First-principles data

Task: estimate the DFT-LDA result for Ag2GaAlO4 (P-3m1, No. 164).
Answer: ΔE_f -1.84 eV per atom